Calculated properties

## bare Mo(110), surface Mo atom (bonded to 10 Mo, and to N and C of the adsorbate; 0.1 Å above the adsorbate-free surface's top heavy atom) beside intact adsorbed 1,2,4-triazole, coverage 0.89 per nm²
PBEsol ΔSCF on r2SCAN+rVV10 geometries results
remark: its lab check passed, but had no case like this
molybdenum 3d5/2 electron binding energy below the Fermi level after calibration against a single experimental peak: 227.93 eV
E_B(Mo 3d5/2) − E_B(substrate Mo 3d5/2): 0.03 eV